Ba₂MgBiO₆ (Fm3̄m), neutral point defect Va_{Ba}, vs. pure elements, 30 atoms/cell | DFT-PBEsol | E_form: 9.67 eV
SrPt3P (C2/m) | DFT-PBEsol | near-Fermi-level density of states (DOS, window half-width ≈ 0.4 eV): 0.407 states/eV per atom
W₂Ru₂CuNi₃ (Fmmm) | DFT-r2SCAN | density: 13.28 g/cm³ | nearest-neighbor distance averaged over all atoms: 2.564 Å | lattice parameter a: 7.168 Å | cell length b: 7.334 Å | unit-cell edge length c: 7.703 Å | average distance from Ni to its 12 nearest neighbors: 2.618 Å
Pb₄Sn₄Se₅STe₂ (Fmm2) | PET-OMat-S (machine-learned potential) | E_f: -0.45 eV per atom
MoPt₃ (I4/mmm) | BLYP | near-Fermi-level density of states (DOS, window half-width ≈ 0.2 eV): 0.781 states/eV per atom | average Fermi velocity: 4.332 10⁵ m/s
CrMnCoSi (110) (F4̄3m), 4.0 Å thick | DFT-r2SCAN | WF: 4.06 eV
Ca₂Mg₃Zn (R3̄m), point defect Sn_{Zn}, site fraction 1/4 | DFT-PBEsol | substitutional energy: -1.12 eV
Nb4Co3RuAl2 (C2) | DFT-PBEsol | near-Fermi-level density of states (DOS, window half-width ≈ 0.4 eV): 0.949 states/eV per atom | maximum zone-centre vibrational frequency of the computational cell: 422.4 cm-1
RbMnAs (P4/nmm), neutral point defect Va_{Rb}, vs. pure elements, 24 atoms/cell | DFT-PBEsol | E_form: 1.12 eV
TbPd₂Sn (110) (Fm3̄m), 9.5 Å thick | DFT-PBEsol | WF: 3.27 eV
W₅Ag₂ (100) (C2/m), 9.2 Å thick | DFT-PBEsol | WF: 4.56 eV
Sc₄RuCo (I422), neutral point defect Va_{Co}, 24-atom host supercell | DFT-PBEsol | near-Fermi-level density of states (DOS, window half-width ≈ 0.4 eV): 1.098 states/eV per atom
2H beta-gallium(II) selenide, point defect Be_{Ga}, dopant: Be, 25% | r2SCAN+D3(BJ) | lattice parameter a: 3.714 Å | unit-cell edge length c: 15.38 Å | average of the 4 shortest interatomic distances from the doping site: 2.244 Å | volume change per atom: -6.257 %
RbMn4CrS8 (Cm) | SevenNet-l3i5 (machine-learned potential) | bulk elastic modulus: 1 GPa
ScNi₄Au (F4̄3m), neutral point defect Va_{Au}, 24-atom host supercell | DFT-PBEsol | near-Fermi-level density of states (DOS, window half-width ≈ 0.4 eV): 1.089 states/eV per atom
Ag₂WSe₄ (I4̄2m), two-dimensional (2D) nanosheet, 1 ML | DFT-HSE06 | electron band mass: 1.89 m_0
Cu₂GeS₂Te (Imm2) | DFT-HSE06 | computed largest eigenvalue gap in the neighborhood of the Fermi level: 1.077 eV | computed E_gap (HOMO-LUMO): 1.077 eV
VO (vanadium monoxide) (P4/nmm), (100) facet, 9.8 Å thick | HISS (remark: doubtful) | WF: 3.02 eV
Pt2NiGe4 (R-3m), (11-20) surface, 9.8 Å film | SOGGA (remark: doubtful: it includes the strain energy of another functional's geometry) | surface energy σ: 1.22 J m-2
U₂RuGa₈ (P4/mmm) | DFT-PBEsol (remark: not the ground state) | near-Fermi-level density of states (DOS, window half-width ≈ 0.4 eV): 1.178 states/eV per atom | DOS spin polarization near EF: 35.64 % | largest single-site spin moment (m_max): 1.488 μ_B
TiCu2 (Cmcm), (010) surface, 4.5 Å film | SCAN+rVV10 | WF: 4.70 eV
LaRh₃Ga₂ (P6/mmm) | SG4 | near-Fermi-level density of states (DOS, window half-width ≈ 0.4 eV): 0.540 states/eV per atom
Mg₆Pt₅Ag (001) (P2/m), 13.7 Å thick | DFT-PBEsol | surface energy σ: 1.35 J m-2
BaSr₃Rh₄Co₄Sn₈ (I4mm) | PET-OMat-S (machine-learned potential) | bulk elastic modulus: 78 GPa